DFT results

Within DFT-PBEsol, the (100) surface of SrZn2InGa in I4mm (8.8 Å film) is found to have a surface energy per unit area of 0.9 J/m2.

Within hybrid DFT (HSE06), a neutral Rh vacancy (V_Rh) (9-fold site) in Y3Rh4In7 in P-1 (relative to the pure elements, supercell of 28 atoms) (remark: doubtful: it includes the strain energy of another functional's geometry) is found to have an energy of formation of 1.2 eV.

Within r2SCAN0, Li6SnSi2F18 in P3 is found to have a computed band gap of 10.0 eV.

Within DFT-PBEsol, a slab cut parallel to the (001) plane of Pb2O3 (approx. thickness 9 Å, Ge instead of the outermost Pb) is found to have an average distance from each atom to its closest neighbor of 2.074 angstrom, a thickness excluding van der Waals radii of 8.209 angstrom and a nearest-neighbour separation between a substitutional atom and the host film of 1.682 angstrom.

Within hybrid DFT (HSE06), an As atom occupying a Se lattice site (As_Se) (site 6 of 7) in W3MoSSe7 in Pm (on 1 of 14 sublattice sites) (remark: doubtful: it includes the strain energy of another functional's geometry) is found to have a substitution energy E_sub of 1.7 eV.

Within r2SCAN+D3(BJ), TaPt2S3Se3 in Cm is found to have a ΔHf of -0.6 eV per atom.

Within r2SCAN+SOC, a Zn atom occupying a Cu lattice site (Zn_Cu) (8-fold site) in YCu3Ga2 in Cmmm (on 1 of 18 sublattice sites) is found to have a density of electronic states g(E) within roughly 0.4 eV on either side of the Fermi level of 0.333 states/eV per atom.

The (110) surface of HfTi3Ga2 in Pmc21 (9.5 Å film) was studied in r2SCAN+SOC, where its density of electronic states g(E) within roughly 0.2 eV on either side of the Fermi level equals 1.077 states/eV per atom.